DFT results

## orthorhombic ordered Mg<sub>0.75</sub>Cd<sub>0.25</sub>F<sub>2</sub> [Cmmm], -1.5% biaxial strain in the (100) plane
DFT (PBEsol) results
lowest zone-center optical phonon frequency (negative if imaginary): 45.15 cm^-1
mean electronic dielectric constant ε<sub>∞</sub>: 2.164
mean long-wavelength refractive index: 1.471

## trigonal HfMo<sub>3</sub>Cr<sub>2</sub>N<sub>6</sub> [P3m1]
MACE-MPA-0 (machine-learned potential) results
lowest zone-center optical phonon frequency (negative if imaginary): 70.60 cm^-1

## tetragonal ordered Cd<sub>0.4</sub>Hg<sub>0.6</sub>Te [I-4m2]
Stillinger-Weber (force field) results
lowest zone-center optical phonon frequency (negative if imaginary): 31.96 cm^-1

## hexagonal K<sub>3</sub>Bi [P6<sub>3</sub>/mmc], at 1 GPa
DFT (LDA) results
lowest zone-center optical phonon frequency (negative if imaginary): 30.68 cm^-1